Relaxed structures from a DFT study of V on Al's site at the threading edge (a-type) dislocation in AlN (P63mc)

They can include metastable forms and reference structures, such as a clean host or a free molecule. Learned potentials proposed many of the starting structures, and made any amorphous part.

The defect in the dipole's cell (Al339N340V, net moment 2 μB), relaxed in r2SCAN:
680
Lattice="26.4386 0 -0.0002 1.6211 26.9622 -0.0001 0 0 9.9566" pbc="T T T"
V 23.339 19.353 0.045
Al 24.424 22.001 0.044
N 8.965 9.057 1.823
N 22.141 16.197 1.839
N 20.768 18.967 1.838
N 18.957 0.16 1.9
N 22.225 0.167 1.899
N 15.652 0.309 1.899
N 25.553 0.315 1.896
N 2.431 0.473 1.896
N 12.325 0.523 1.899
N 5.742 0.624 1.898
N 9.028 0.66 1.9
N 20.594 2.813 1.895
N 17.357 2.868 1.897
N 23.837 2.85 1.896
N 0.687 2.981 1.896
N 14.068 3.028 1.899
N 4.003 3.147 1.898
N 7.361 3.328 1.902
N 10.716 3.264 1.901
N 19.025 5.497 1.893
N 22.204 5.482 1.892
N 25.398 5.549 1.894
N 15.828 5.597 1.897
N 2.194 5.694 1.899
N 12.561 5.802 1.904
N 5.493 5.916 1.908
N 8.974 6.249 1.93
N 17.61 8.247 1.884
N 20.657 8.173 1.884
N 23.723 8.198 1.885
N 26.772 8.319 1.885
N 14.615 8.417 1.882
N 3.322 8.522 1.881
N 11.728 8.69 1.861
N 6.183 8.805 1.855
N 19.189 10.916 1.875
N 22.176 10.879 1.876
N 25.157 10.977 1.879
N 16.244 11.087 1.878
N 1.654 11.187 1.881
N 13.343 11.329 1.874
N 4.561 11.422 1.873
N 7.468 11.636 1.858
N 10.462 11.6 1.859
N 20.682 13.571 1.864
N 23.637 13.617 1.871
N 17.764 13.749 1.873
N 26.54 13.863 1.882
N 14.864 13.996 1.877
N 3.022 14.076 1.879
N 11.948 14.217 1.872
N 5.961 14.259 1.872
N 8.96 14.308 1.87
N 19.261 16.38 1.861
N 24.994 16.53 1.886
N 1.483 16.74 1.883
N 16.384 16.666 1.877
N 4.441 16.905 1.879
N 13.453 16.868 1.877
N 7.447 16.989 1.877
N 10.465 16.977 1.877
N 23.358 19.167 1.876
N 17.987 19.321 1.87
N 26.294 19.385 1.881
N 2.849 19.541 1.883
N 15.044 19.516 1.878
N 5.898 19.644 1.883
N 12.027 19.634 1.881
N 8.968 19.677 1.882
N 20.26 21.796 1.9
N 24.34 21.945 1.853
N 16.963 22.068 1.893
N 27.498 22.109 1.894
N 4.239 22.247 1.89
N 13.755 22.238 1.89
N 7.412 22.324 1.89
N 10.58 22.323 1.889
N 22.221 24.399 1.907
N 18.854 24.545 1.902
N 25.619 24.621 1.899
N 2.492 24.778 1.895
N 15.519 24.773 1.897
N 5.764 24.914 1.894
N 12.247 24.929 1.895
N 9.008 24.976 1.895
Al 25.931 21.156 2.447
Al 23.986 23.652 2.447
Al 18.967 1.975 2.474
Al 22.217 1.977 2.474
Al 15.685 2.115 2.475
Al 25.508 2.105 2.476
Al 2.378 2.263 2.477
Al 12.359 2.327 2.477
Al 5.709 2.428 2.476
Al 9.028 2.474 2.476
Al 20.61 4.612 2.477
Al 23.813 4.649 2.478
Al 17.407 4.668 2.477
Al 0.608 4.77 2.479
Al 14.161 4.823 2.481
Al 3.886 4.934 2.481
Al 10.843 5.044 2.511
Al 7.266 5.128 2.493
Al 19.109 7.293 2.481
Al 22.196 7.277 2.48
Al 25.285 7.344 2.482
Al 16.049 7.392 2.483
Al 1.908 7.483 2.485
Al 13.049 7.576 2.486
Al 4.888 7.675 2.485
Al 10.191 7.886 2.487
Al 7.68 7.968 2.497
Al 17.667 10.039 2.48
Al 20.672 9.962 2.479
Al 23.693 9.989 2.481
Al 26.688 10.114 2.482
Al 14.714 10.217 2.479
Al 3.19 10.318 2.48
Al 11.811 10.476 2.474
Al 6.086 10.57 2.477
Al 8.955 10.756 2.474
Al 19.18 12.694 2.476
Al 22.171 12.655 2.477
Al 25.151 12.761 2.481
Al 16.244 12.881 2.477
Al 1.628 12.986 2.48
Al 13.339 13.123 2.475
Al 4.546 13.205 2.478
Al 7.471 13.384 2.479
Al 10.433 13.353 2.478
Al 20.659 15.326 2.471
Al 23.648 15.38 2.479
Al 17.746 15.533 2.474
Al 26.524 15.661 2.481
Al 14.857 15.792 2.476
Al 3.01 15.866 2.48
Al 5.964 16.031 2.48
Al 11.931 15.993 2.478
Al 8.953 16.077 2.479
Al 22.125 17.905 2.459
Al 19.283 18.147 2.465
Al 24.906 18.329 2.477
Al 1.399 18.532 2.48
Al 16.452 18.464 2.475
Al 4.4 18.688 2.478
Al 13.502 18.654 2.477
Al 7.44 18.769 2.477
Al 10.486 18.758 2.477
Al 21.586 20.524 2.472
Al 18.484 21.063 2.461
Al 2.687 21.322 2.471
Al 15.3 21.29 2.468
Al 5.845 21.429 2.474
Al 12.14 21.417 2.472
Al 8.993 21.462 2.474
Al 20.491 23.606 2.466
Al 17.124 23.854 2.469
Al 27.32 23.889 2.466
Al 4.16 24.032 2.472
Al 13.844 24.027 2.472
Al 7.398 24.113 2.474
Al 10.614 24.113 2.473
Al 22.214 26.242 2.469
Al 18.898 26.359 2.471
Al 25.545 26.404 2.47
Al 2.429 26.564 2.474
Al 15.567 26.572 2.473
Al 5.735 26.708 2.474
Al 12.271 26.73 2.473
Al 9.01 26.776 2.474
N 10.226 7.809 4.345
N 7.652 7.866 4.345
N 8.95 10.726 4.331
N 20.649 15.303 4.346
N 22.137 17.867 4.316
N 19.286 18.125 4.334
N 18.966 1.995 4.387
N 22.22 2 4.385
N 15.681 2.138 4.388
N 25.51 2.134 4.384
N 2.377 2.291 4.386
N 12.351 2.355 4.391
N 5.71 2.453 4.391
N 9.027 2.497 4.392
N 20.611 4.625 4.381
N 17.409 4.681 4.383
N 23.813 4.665 4.381
N 0.604 4.789 4.382
N 14.162 4.842 4.387
N 3.878 4.954 4.387
N 10.81 5.088 4.393
N 7.266 5.15 4.395
N 19.113 7.291 4.373
N 22.196 7.279 4.373
N 25.28 7.344 4.373
N 16.061 7.383 4.371
N 1.89 7.474 4.371
N 4.852 7.647 4.364
N 13.077 7.552 4.366
N 17.661 10.024 4.367
N 20.67 9.953 4.368
N 23.695 9.98 4.369
N 26.693 10.099 4.37
N 14.707 10.196 4.367
N 3.193 10.298 4.368
N 11.804 10.449 4.358
N 6.088 10.54 4.355
N 22.172 12.642 4.362
N 19.167 12.677 4.361
N 25.165 12.742 4.366
N 16.227 12.859 4.365
N 1.639 12.967 4.37
N 13.322 13.099 4.365
N 4.557 13.184 4.365
N 10.421 13.332 4.354
N 7.475 13.364 4.354
N 23.662 15.356 4.356
N 17.731 15.512 4.359
N 26.528 15.646 4.372
N 3.017 15.849 4.37
N 14.844 15.77 4.366
N 5.97 16.017 4.365
N 11.921 15.977 4.364
N 8.951 16.065 4.363
N 24.878 18.328 4.366
N 16.457 18.443 4.366
N 1.387 18.52 4.376
N 13.503 18.643 4.37
N 4.398 18.682 4.373
N 7.44 18.765 4.371
N 10.486 18.753 4.37
N 21.696 20.562 4.373
N 18.522 21.066 4.39
N 25.946 21.154 4.371
N 2.682 21.326 4.381
N 15.315 21.294 4.383
N 5.842 21.436 4.38
N 12.146 21.422 4.38
N 8.995 21.469 4.378
N 20.499 23.622 4.395
N 23.979 23.718 4.374
N 17.129 23.873 4.387
N 27.316 23.914 4.386
N 13.846 24.044 4.384
N 4.159 24.052 4.384
N 7.399 24.13 4.383
N 10.615 24.129 4.383
N 22.213 26.267 4.392
N 18.895 26.383 4.389
N 25.545 26.442 4.383
N 2.43 26.594 4.385
N 15.564 26.598 4.388
N 5.737 26.733 4.387
N 9.011 26.798 4.387
N 12.268 26.752 4.387
Al 12.567 5.81 4.943
Al 5.473 5.923 4.939
Al 8.958 6.307 4.867
Al 8.959 8.999 4.944
Al 20.798 18.937 4.946
Al 18.954 0.186 4.961
Al 22.228 0.198 4.962
Al 15.647 0.336 4.962
Al 25.556 0.348 4.965
Al 2.432 0.502 4.964
Al 12.321 0.547 4.961
Al 5.742 0.646 4.962
Al 9.026 0.679 4.961
Al 20.595 2.832 4.963
Al 17.355 2.888 4.962
Al 23.839 2.875 4.962
Al 0.686 3.007 4.963
Al 14.065 3.052 4.96
Al 4 3.172 4.96
Al 7.359 3.349 4.955
Al 10.713 3.295 4.954
Al 19.029 5.506 4.963
Al 22.204 5.493 4.963
Al 15.836 5.606 4.959
Al 25.394 5.562 4.961
Al 2.181 5.706 4.957
Al 17.611 8.24 4.967
Al 20.658 8.172 4.967
Al 23.723 8.197 4.967
Al 26.769 8.313 4.967
Al 14.619 8.402 4.966
Al 3.314 8.506 4.966
Al 11.725 8.658 4.957
Al 6.186 8.765 4.958
Al 19.182 10.904 4.969
Al 22.176 10.87 4.969
Al 25.164 10.964 4.97
Al 16.233 11.068 4.967
Al 1.662 11.169 4.968
Al 13.329 11.306 4.964
Al 4.571 11.399 4.966
Al 7.475 11.607 4.963
Al 10.446 11.57 4.962
Al 20.675 13.554 4.969
Al 23.646 13.6 4.972
Al 17.749 13.729 4.965
Al 26.551 13.845 4.969
Al 14.846 13.972 4.965
Al 3.035 14.056 4.969
Al 5.971 14.239 4.968
Al 11.931 14.195 4.966
Al 8.957 14.291 4.965
Al 22.141 16.175 4.966
Al 19.255 16.36 4.963
Al 24.992 16.512 4.971
Al 16.373 16.642 4.965
Al 1.487 16.722 4.974
Al 13.443 16.849 4.968
Al 4.447 16.891 4.971
Al 7.448 16.979 4.968
Al 10.46 16.965 4.968
Al 23.304 19.101 5.007
Al 18.013 19.293 4.97
Al 26.268 19.371 4.984
Al 2.839 19.532 4.975
Al 15.057 19.5 4.97
Al 5.895 19.641 4.97
Al 12.032 19.627 4.969
Al 8.969 19.675 4.969
Al 20.297 21.798 4.962
Al 16.979 22.076 4.964
Al 27.5 22.127 4.971
Al 13.762 22.246 4.966
Al 4.236 22.258 4.969
Al 7.412 22.333 4.967
Al 10.583 22.331 4.966
Al 22.219 24.436 4.963
Al 18.853 24.57 4.963
Al 25.629 24.667 4.97
Al 2.492 24.805 4.967
Al 15.519 24.795 4.963
Al 5.765 24.935 4.965
Al 12.246 24.946 4.964
Al 9.009 24.993 4.964
Al 24.465 22.071 5.065
N 11.728 8.69 6.839
N 6.183 8.806 6.833
N 8.964 9.057 6.801
N 7.468 11.636 6.836
N 10.462 11.6 6.838
N 20.682 13.573 6.844
N 23.636 13.622 6.848
N 8.96 14.308 6.848
N 22.138 16.203 6.821
N 19.258 16.378 6.839
N 20.754 18.959 6.8
N 24.353 21.966 6.847
N 18.957 0.161 6.878
N 22.226 0.169 6.878
N 15.653 0.308 6.878
N 25.554 0.317 6.875
N 2.431 0.473 6.874
N 12.325 0.522 6.877
N 5.742 0.624 6.877
N 9.028 0.659 6.878
N 20.594 2.813 6.873
N 17.357 2.868 6.875
N 23.837 2.851 6.874
N 0.687 2.982 6.875
N 14.068 3.028 6.877
N 4.003 3.147 6.876
N 7.361 3.328 6.88
N 10.716 3.264 6.879
N 19.025 5.497 6.871
N 22.204 5.482 6.87
N 25.398 5.549 6.873
N 15.828 5.597 6.875
N 2.194 5.695 6.877
N 12.561 5.802 6.883
N 5.493 5.916 6.886
N 8.974 6.249 6.908
N 17.61 8.247 6.862
N 20.658 8.174 6.862
N 23.723 8.199 6.863
N 26.772 8.32 6.864
N 14.615 8.417 6.86
N 3.322 8.522 6.859
N 19.189 10.917 6.854
N 22.176 10.881 6.855
N 25.156 10.979 6.857
N 16.244 11.087 6.856
N 1.653 11.189 6.86
N 13.343 11.329 6.852
N 4.561 11.423 6.851
N 17.763 13.748 6.851
N 26.537 13.87 6.861
N 14.864 13.995 6.855
N 3.022 14.077 6.857
N 11.948 14.217 6.85
N 5.961 14.259 6.851
N 24.985 16.549 6.86
N 1.481 16.741 6.86
N 16.382 16.665 6.855
N 4.44 16.905 6.858
N 13.452 16.867 6.855
N 7.446 16.989 6.856
N 10.464 16.977 6.855
N 23.326 19.22 6.868
N 17.984 19.318 6.852
N 26.282 19.385 6.861
N 2.844 19.54 6.862
N 15.043 19.515 6.857
N 5.896 19.644 6.861
N 12.027 19.634 6.859
N 8.967 19.677 6.861
N 20.286 21.787 6.875
N 16.969 22.066 6.869
N 27.499 22.109 6.865
N 4.239 22.247 6.868
N 13.757 22.237 6.868
N 7.412 22.324 6.868
N 10.58 22.323 6.868
N 22.224 24.403 6.886
N 18.858 24.541 6.881
N 25.621 24.628 6.876
N 2.492 24.778 6.873
N 15.52 24.772 6.875
N 5.764 24.914 6.872
N 12.247 24.928 6.874
N 9.008 24.976 6.873
Al 22.131 17.922 7.435
Al 19.284 18.145 7.447
Al 21.647 20.488 7.431
Al 18.497 21.059 7.436
Al 25.938 21.156 7.436
Al 15.303 21.29 7.446
Al 20.497 23.598 7.445
Al 23.988 23.666 7.442
Al 17.127 23.852 7.447
Al 27.321 23.889 7.445
Al 13.845 24.026 7.45
Al 22.214 26.244 7.448
Al 18.899 26.356 7.449
Al 18.967 1.975 7.452
Al 22.217 1.978 7.453
Al 15.685 2.114 7.453
Al 25.509 2.106 7.455
Al 2.378 2.263 7.455
Al 12.359 2.327 7.455
Al 5.709 2.428 7.454
Al 9.028 2.474 7.454
Al 20.61 4.612 7.455
Al 23.813 4.649 7.456
Al 17.406 4.668 7.456
Al 0.609 4.771 7.458
Al 14.161 4.822 7.459
Al 3.886 4.934 7.459
Al 10.843 5.044 7.489
Al 7.266 5.128 7.471
Al 19.109 7.293 7.459
Al 22.196 7.278 7.459
Al 25.285 7.345 7.46
Al 16.049 7.392 7.461
Al 1.907 7.484 7.463
Al 13.049 7.576 7.464
Al 4.887 7.675 7.464
Al 10.191 7.886 7.465
Al 7.68 7.969 7.475
Al 17.667 10.04 7.458
Al 20.672 9.963 7.458
Al 23.692 9.99 7.459
Al 26.687 10.115 7.461
Al 14.714 10.217 7.457
Al 3.19 10.319 7.458
Al 11.811 10.476 7.452
Al 6.086 10.571 7.455
Al 8.955 10.756 7.452
Al 19.179 12.696 7.456
Al 22.171 12.658 7.456
Al 25.15 12.764 7.46
Al 16.244 12.881 7.455
Al 1.626 12.99 7.458
Al 13.339 13.122 7.454
Al 4.545 13.205 7.457
Al 7.471 13.384 7.457
Al 10.433 13.353 7.456
Al 20.659 15.331 7.453
Al 23.646 15.388 7.458
Al 17.744 15.532 7.452
Al 26.516 15.671 7.46
Al 14.856 15.792 7.454
Al 3.007 15.867 7.459
Al 5.963 16.031 7.458
Al 11.93 15.993 7.457
Al 8.953 16.077 7.457
Al 24.864 18.362 7.469
Al 1.389 18.531 7.459
Al 16.451 18.463 7.454
Al 4.397 18.688 7.456
Al 13.502 18.654 7.455
Al 7.439 18.769 7.456
Al 10.485 18.758 7.455
Al 2.687 21.322 7.45
Al 5.844 21.428 7.452
Al 12.141 21.417 7.45
Al 8.993 21.462 7.452
Al 4.161 24.032 7.451
Al 7.398 24.113 7.452
Al 10.615 24.113 7.452
Al 25.546 26.407 7.452
Al 2.429 26.564 7.452
Al 15.568 26.571 7.451
Al 5.736 26.708 7.452
Al 12.271 26.729 7.451
Al 9.011 26.776 7.452
N 16.061 7.384 9.35
N 1.89 7.473 9.349
N 4.852 7.647 9.342
N 13.077 7.553 9.344
N 10.226 7.809 9.323
N 7.652 7.865 9.324
N 17.662 10.026 9.346
N 20.67 9.954 9.346
N 23.695 9.979 9.347
N 26.693 10.098 9.348
N 14.707 10.196 9.346
N 3.193 10.297 9.346
N 11.805 10.449 9.337
N 6.088 10.54 9.333
N 8.95 10.726 9.309
N 22.173 12.643 9.34
N 19.171 12.682 9.34
N 25.165 12.741 9.344
N 16.228 12.86 9.344
N 1.64 12.965 9.348
N 13.323 13.099 9.343
N 4.557 13.184 9.343
N 10.422 13.332 9.333
N 7.475 13.364 9.332
N 20.663 15.319 9.327
N 23.664 15.352 9.333
N 17.735 15.513 9.338
N 3.019 15.848 9.349
N 14.845 15.77 9.345
N 5.97 16.017 9.343
N 11.921 15.977 9.342
N 8.951 16.065 9.341
N 22.178 17.906 9.289
N 19.297 18.125 9.32
N 16.46 18.443 9.345
N 13.504 18.642 9.348
N 7.441 18.765 9.35
N 10.487 18.753 9.349
N 21.607 20.576 9.344
N 25.987 21.155 9.348
N 18.966 1.994 9.365
N 22.22 1.998 9.364
N 15.681 2.139 9.366
N 25.509 2.131 9.362
N 2.377 2.291 9.364
N 12.351 2.355 9.37
N 5.71 2.453 9.369
N 9.026 2.498 9.37
N 20.611 4.624 9.359
N 17.409 4.681 9.361
N 23.812 4.664 9.359
N 0.603 4.788 9.361
N 14.162 4.842 9.366
N 3.878 4.954 9.366
N 10.809 5.088 9.371
N 7.266 5.15 9.373
N 19.113 7.291 9.351
N 22.196 7.278 9.352
N 25.28 7.343 9.352
N 26.531 15.64 9.35
N 24.893 18.299 9.36
N 1.396 18.516 9.353
N 4.401 18.681 9.351
N 18.5 21.073 9.365
N 2.691 21.328 9.36
N 15.309 21.294 9.36
N 5.845 21.436 9.358
N 12.145 21.422 9.358
N 8.995 21.469 9.357
N 20.49 23.625 9.374
N 23.976 23.703 9.361
N 17.125 23.876 9.366
N 27.32 23.914 9.365
N 13.845 24.044 9.363
N 4.16 24.053 9.363
N 7.399 24.131 9.361
N 10.615 24.129 9.361
N 22.213 26.263 9.371
N 18.893 26.385 9.367
N 25.544 26.433 9.365
N 2.43 26.594 9.364
N 15.563 26.599 9.366
N 5.737 26.734 9.365
N 9.011 26.798 9.365
N 12.268 26.752 9.365
Al 8.958 6.307 9.845
Al 18.953 0.185 9.939
Al 22.228 0.194 9.94
Al 15.647 0.337 9.94
Al 25.554 0.343 9.943
Al 2.432 0.502 9.943
Al 12.321 0.548 9.94
Al 5.742 0.646 9.94
Al 9.026 0.679 9.939
Al 20.595 2.831 9.941
Al 17.355 2.888 9.94
Al 23.839 2.873 9.94
Al 0.685 3.006 9.941
Al 14.065 3.053 9.938
Al 4 3.172 9.939
Al 7.359 3.349 9.933
Al 10.712 3.295 9.932
Al 19.029 5.506 9.941
Al 22.204 5.493 9.941
Al 15.836 5.606 9.937
Al 25.394 5.561 9.94
Al 2.181 5.706 9.935
Al 12.567 5.81 9.921
Al 5.473 5.923 9.917
Al 17.612 8.241 9.945
Al 20.658 8.172 9.945
Al 23.722 8.197 9.945
Al 26.769 8.312 9.945
Al 14.619 8.402 9.945
Al 3.314 8.505 9.945
Al 11.725 8.659 9.936
Al 6.186 8.765 9.936
Al 8.959 8.999 9.922
Al 19.183 10.907 9.946
Al 22.176 10.871 9.947
Al 25.164 10.964 9.948
Al 16.233 11.069 9.945
Al 1.663 11.168 9.946
Al 13.329 11.306 9.942
Al 4.571 11.398 9.944
Al 7.475 11.607 9.942
Al 10.446 11.57 9.941
Al 20.68 13.564 9.945
Al 23.646 13.6 9.95
Al 17.75 13.73 9.944
Al 26.552 13.843 9.946
Al 14.847 13.972 9.943
Al 3.035 14.055 9.947
Al 5.971 14.239 9.946
Al 11.932 14.195 9.944
Al 8.957 14.291 9.943
Al 22.16 16.205 9.938
Al 19.259 16.362 9.942
Al 24.991 16.508 9.947
Al 16.376 16.642 9.943
Al 13.444 16.849 9.946
Al 4.447 16.891 9.949
Al 7.449 16.979 9.947
Al 10.461 16.965 9.946
Al 20.816 18.939 9.924
Al 18.016 19.296 9.943
Al 15.058 19.501 9.948
Al 5.897 19.642 9.948
Al 12.032 19.627 9.947
Al 8.969 19.675 9.947
Al 20.262 21.798 9.926
Al 16.969 22.078 9.941
Al 13.76 22.246 9.944
Al 4.239 22.259 9.947
Al 7.413 22.334 9.945
Al 10.582 22.331 9.944
Al 22.217 24.429 9.941
Al 18.85 24.573 9.939
Al 25.623 24.648 9.949
Al 2.492 24.805 9.945
Al 15.517 24.796 9.942
Al 5.765 24.935 9.944
Al 12.246 24.946 9.942
Al 9.009 24.993 9.943
Al 1.487 16.72 9.95
Al 26.277 19.369 9.953
Al 2.844 19.533 9.951
Al 27.508 22.128 9.953
